We ran r2SCAN on a Sc-for-Ca substitution (Sc$_{Ca}$) in orthorhombic Ca$_2$Pd$_2$Si (space group No. 43) (substituted fraction x = 1/12) and found that its lattice constant a is 9.854 Å, its lattice constant b is 15.17 Å, its lattice constant c is 5.552 Å, its mean distance from the doped site to its 15 nearest neighbours is 3.277 Å and its change in volume per atom is -1.250 %.

We ran PBEsol on the (010) surface of Ag5Al (space group Cmmm) (6.0 Å film) and found that its surface energy is 1.15 J/m2.

When a Ti-for-Pb substitution (Ti$_{Pb}$) in tetragonal PbSe$_2$ (lead diselenide) (space group No. 140) (substituted fraction x = 1/8) is calculated with PBEsol, the substitution energy is -0.88 eV.

We ran OFR2 on a neutral Sn antisite on the W site (Sn$_{W}$) (next to 1 S and 5 Se) in monoclinic W$_3$SnS$_4$Se$_4$ (space group No. 6) (supercell of 24 atoms) and found that its density of states within about 0.4 eV of the Fermi level is 0.401 states/eV per atom.

We ran r2SCAN on the (001) facet of monoclinic MgZn$_2$ (space group No. 15) (12.1 Å thick film) and found that its surface energy is 0.52 J/m2.

When a sheet of As2SSe2 (space group R-3m) (1 layer) is calculated with TM, the computed smallest direct gap is 1.151 eV.

When BeCd3SeTe3 (space group Cm) is calculated with r2SCAN, the formation energy is -0.54 eV/atom.

When orthorhombic HfTaW$_2$Si$_2$ (space group No. 42) is calculated with PET-MAD-S 1.6 (machine-learned potential), the formation energy is -0.40 eV/atom.